- Ti5Ge3N (P63/mcm): r²SCAN density of states N(E) averaged over approximately EF ± 0.4 eV 0.546 states/eV per atom
- CaYPd5Ge2 (P4/mmm), neutral antisite yttrium on the calcium sublattice (Y_Ca), simulation box of 36 atoms: PBEsol density of states N(E) averaged over approximately EF ± 0.4 eV 0.453 states/eV per atom
- Ca6RhPt (P-31c), neutral Pt vacancy, 32-atom cell: r2SCAN+SOC density of states N(E) averaged over approximately EF ± 0.4 eV 0.582 states/eV per atom
- SrCuSi3 (I4mm), neutral silicon-site vacancy (V_Si) (4-fold site), simulation box of 25 atoms: PBEsol density of states N(E) averaged over approximately EF ± 0.4 eV 0.283 states/eV per atom
- Co3In7 (Im-3m): AM05 density of states N(E) averaged over approximately EF ± 0.4 eV 0.859 states/eV per atom, near-EF spin polarization -44.02 %, maximum atom-resolved spin moment 0.697 μ_B
- Y2ZrSb3 (I4/mmm), bismuth substituting for antimony (Bi_Sb) (next to 2 Y and 4 Zr), 1 out of 15: r²SCAN density of states N(E) averaged over approximately EF ± 0.4 eV 0.364 states/eV per atom
- BaOs4Sb12 (Im-3), neutral antimony-site vacancy (V_Sb), simulation box of 34 atoms: HSE06 density of states N(E) averaged over approximately EF ± 0.4 eV 0.416 states/eV per atom
- Pt5S2Se6Te2 (P1), bismuth substituting for tellurium (Bi_Te) (site 1 of 2), 1 out of 4: HSEsol density of states N(E) averaged over approximately EF ± 0.4 eV 0.144 states/eV per atom
- HfZrCr4 (F-43m), scandium substituting for hafnium (Sc_Hf), 1 out of 4: HSE06 density of states N(E) averaged over approximately EF ± 0.4 eV 0.553 states/eV per atom
- Sc2HfIr9 (P4/mmm), platinum substituting for iridium (Pt_Ir) (site 1 of 4), 1 out of 18: r²SCAN density of states N(E) averaged over approximately EF ± 0.4 eV 0.828 states/eV per atom
- Ta3Sn (Pm-3n), aluminum substituting for tin (Al_Sn), 1 out of 16: PBEsol density of states N(E) averaged over approximately EF ± 0.4 eV 0.985 states/eV per atom
- NbMo2SiC4 (P3m1): OFR2 density of states N(E) averaged over approximately EF ± 0.4 eV 0.485 states/eV per atom
- Ti5O9 (P-1): HSE06 (remark: doubtful: the cell isn't fully relaxed) density of states N(E) averaged over approximately EF ± 0.4 eV 0.004 states/eV per atom, maximum atom-resolved spin moment 0.710 μ_B
- Pd10InHgSe2 (I4/mmm): MS-B86bl density of states N(E) averaged over approximately EF ± 0.4 eV 0.361 states/eV per atom
- Ti2NbSi6 (C222), Bi substituting for Si (14-fold site), 1 in 24: HSE06 density of states N(E) averaged over approximately EF ± 0.4 eV 0.239 states/eV per atom
- CrV2WN4 (P-6m2), S substituting for N (next to 3 V and 3 W), 1 in 16: LDA density of states N(E) averaged over approximately EF ± 0.4 eV 0.536 states/eV per atom
- MgPt2Al (P4/mmm): MGGAC density of states N(E) averaged over approximately EF ± 0.4 eV 0.270 states/eV per atom
- Ti5Cu3 (P4/mmm), neutral copper-site vacancy (V_Cu) (site 1 of 2), simulation box of 32 atoms: r²SCAN density of states N(E) averaged over approximately EF ± 0.4 eV 0.901 states/eV per atom
- WAl4 (P1), copper substituting for aluminum (Cu_Al) (site 5 of 7), 1 out of 24: HISS density of states N(E) averaged over approximately EF ± 0.4 eV 0.198 states/eV per atom
- PtCu2Al (P4/mmm): PBEsol density of states N(E) averaged over approximately EF ± 0.4 eV 0.364 states/eV per atom
- TiW2 (Fd-3m), hafnium substituting for titanium (Hf_Ti), 1 out of 8: LDA density of states N(E) averaged over approximately EF ± 0.4 eV 0.542 states/eV per atom
- Ti2SiGe (Pmmm), neutral Ge-on-Si antisite, 32-atom cell: PBEsol density of states N(E) averaged over approximately EF ± 0.4 eV 0.629 states/eV per atom
- La2Pt2In (P4/mbm): LDA density of states N(E) averaged over approximately EF ± 0.4 eV 0.613 states/eV per atom
- Mo3IrPtAl3 (R3), neutral antisite iridium on the platinum sublattice (Ir_Pt), simulation box of 32 atoms: r²SCAN density of states N(E) averaged over approximately EF ± 0.4 eV 0.759 states/eV per atom
- Ca2TaPt3Si4 (P-4m2), neutral silicon-site vacancy (V_Si) (site 2 of 3), simulation box of 40 atoms: HSE06 density of states N(E) averaged over approximately EF ± 0.4 eV 0.361 states/eV per atom
- Sn3Ge4Si5 (P1), neutral germanium-site vacancy (V_Ge) (site 4 of 4), simulation box of 24 atoms: HSEsol density of states N(E) averaged over approximately EF ± 0.4 eV 0.155 states/eV per atom
- Rh3CoNi3Al7 (P1), neutral nickel-site vacancy (V_Ni) (next to 8 Al, 2 Co and 4 Rh), simulation box of 28 atoms: OFR2 density of states N(E) averaged over approximately EF ± 0.4 eV 0.454 states/eV per atom
- ZrPt2S2Te4 (P3m1), Se substituting for S (site 2 of 2), 1 in 8: OFR2 density of states N(E) averaged over approximately EF ± 0.4 eV 0.393 states/eV per atom
- Rh5Ge7 (I4mm), neutral Rh vacancy (5-fold site), 36-atom cell: HSE03 (remark: doubtful: the average over energy may be far from the value at the Fermi level itself, and can even change the other way) density of states N(E) averaged over approximately EF ± 0.4 eV 0.369 states/eV per atom
- YNiGa (Pnma): optB86b-vdW density of states N(E) averaged over approximately EF ± 0.4 eV 0.709 states/eV per atom
- Hf6InSb (Pm-3), bismuth substituting for antimony (Bi_Sb), 1 out of 4: AM05 density of states N(E) averaged over approximately EF ± 0.4 eV 1.082 states/eV per atom
- FeAl6Si2 (P-62m), gallium substituting for silicon (Ga_Si), 1 out of 6: HISS+SOC density of states N(E) averaged over approximately EF ± 0.4 eV 0.247 states/eV per atom